DFT results

With r²SCAN, we obtain for an O atom (bonded to 3 In and 1 Zn; 3.52 Å from the defect) at interstitial H (charge -1; as a hydroxyl; nearest metals In at 2.3 Å, Ga at 2.5 Å, In at 2.5 Å, Ga at 2.8 Å and Zn at 3.0 Å) in amorphous InGaZnO4 (cooled at 3 K/ps) (remark: such values missed their lab check; a learned potential made the glass; metals trap two of the electrons, and in HSE06 such forms are almost never as stable as charge +1) a ¹⁷O QCC (C_Q) of -2.57 MHz and an electric-field-gradient (EFG) asymmetry η of 0.40.